clean m-ZrO2(-111), surface O atom (bonded to 2 Zr, and to Si of the adsorbate; 0.2 Å above the adsorbate-free surface's top heavy atom) beside reacted Si2Cl6 (split into Cl4Si2 (on O and Zr) and 2 × Cl (on Zr)), θ = 0.75 nm⁻²
functional: r2SCAN+rVV10
remark: other products may be lower
minimum bond distance r_min(O–Zr): 2.24 Å
max. O-Zr bond distance: 2.30 Å
surface–adsorbate O–Si bond length: 1.61 Å